DFT results

4H-SiC (P6_3mc), H_i-P_C pair, at the k site of the C sublattice, magnetization 0 μB (charge state +2) and 1 μB (charge state +1), metastable geometry in charge state +1; HSE06 (remark: one charge is never the lowest (negative U); it has rearranged away from the named sites; the pair isn't bound at some charges); mass-weighted atomic displacement between the relaxed +2 and +1 charge states 1.80 amu^½ Å; max. atomic displacement, +2/+1 0.66 angstrom
monoclinic HfO2 (P21/c), vacancy of O next to a vacancy of O, on the O site with 4 Hf neighbours at a mean 2.20 Å and the O site with 4 Hf neighbours at a mean 2.20 Å, net spin 0 μB at charge 0 and 1 μB at charge -1, in a metastable form at charge 0; HISS; mass-weighted atomic displacement between the relaxed 0 and -1 charge states 2.47 amu^½ Å; max. atomic displacement, 0/-1 0.10 angstrom
α-Al2O3 (R-3c), interstitial Ni, net spin 1 μB at charge -1 and 0 μB at charge -2; HISS (remark: one charge is never the lowest (negative U)); mass-weighted atomic displacement between the relaxed -1 and -2 charge states 3.80 amu^½ Å; max. atomic displacement, -1/-2 0.63 angstrom
diamond cubic Si, O_i-Zn_Si pair, total magnetic moment 1 μB for q = -1 and 0 μB for q = -2; DD-r2SCAN (remark: the pair isn't bound at some charges); mass-weighted atomic displacement between the relaxed -1 and -2 charge states 4.33 amu^½ Å; max. atomic displacement, -1/-2 0.84 angstrom